{"compound": "rhombohedral Bi2Sc3RbTe2", "space_group": "R-3m", "method": "phonons alone in PBEsol, at 300 K", "electron MFP at room temperature [nm]": 13.8}
{"compound": "orthorhombic MgB2C2", "space_group": "Pnnm", "method": "r2SCAN meta-GGA", "volume per atom [A^3/atom]": 9.2}
{"compound": "monoclinic GaMg2CaN3", "space_group": "Cm", "method": "r2SCAN meta-GGA", "remark": "without LO-TO splitting", "highest phonon wavenumber at q = 0 (without LO–TO splitting) [cm-1]": 787}
{"compound": "hexagonal MoTiC2", "space_group": "P63/mmc", "method": "r2SCAN meta-GGA", "magnetic moment [μ_B/atom]": 0.00}
{"compound": "tetragonal Cu2BaGe2", "space_group": "I4/mmm", "method": "r2SCAN meta-GGA", "solar absorptance of a flat surface [%]": 46, "localised surface plasmon Q factor (−ε_1/ε_2) for 532 nm light": 0.01, "reflectance R at λ = 532 nm [%]": 49, "visible light transmittance of a film 10 nm thick [%]": 29, "reflectivity difference ΔR between polarisations at λ = 532 nm [points]": 9}
{"compound": "cubic Be2PdLi", "space_group": "F-43m", "method": "r2SCAN meta-GGA", "magnetic moment [μ_B/atom]": 0.00}
{"compound": "tetragonal Rb2PoBr6", "space_group": "I4/m", "method": "r²SCAN+rVV10", "formation energy per atom [eV per atom]": -1.26}
{"compound": "rhombohedral Sn2In5", "space_group": "R-3m", "method": "r²SCAN+rVV10", "volumetric mass density [g/cm^3]": 7.38, "atomization energy per atom [eV per atom]": 2.83, "electronic density of states at the Fermi level N(E_F) [per eV per atom]": 0.495}